With rev-vdW-DF2, we obtain for MgZn3Si4N8 (R-3m) (remark: doubtful: it includes the strain energy of another functional's geometry) a mixing enthalpy with respect to R-3m ZnSiN2 and R-3m MgSiN2 of -4.640 meV atom⁻¹.